First-principles data

[r²SCAN] Y4Sb3O12(AsO4) [C2]: G-modulus = 44 GPa, E = 121 GPa
[r²SCAN+U] Li2ZnTiO4 [I-42m]: G-modulus = 42 GPa, E = 109 GPa